{"compound": "Cs3Sn2Br7", "space_group": "I4/mmm", "method": "r2SCAN+rVV10", "cell volume per atom [Å^3/atom]": 40.5}